Simulation summary

| formula | theory | remark | result |
|---|---|---|---|
| ruthenium/a-HfO₂ interface | r2SCAN with HSE06 band edges | a learned potential made the glass; doubtful | Schottky barrier Φp 3.40 eV |
| a-Al₀.₅La₀.₅O₁.₀₉N₀.₂₇/4H-SiC insulator-semiconductor interface | r2SCAN with hybrid band edges | a learned potential made the glass | ΔEv (barrier for holes from 4H-SiC into Al₀.₅La₀.₅O₁.₀₉N₀.₂₇) 0.540 eV |
| Os₃Ta/a-Al₂O₃ interface | r2SCAN with HSE06 band edges | a learned potential made the glass; doubtful | Schottky barrier Φp 3.89 eV |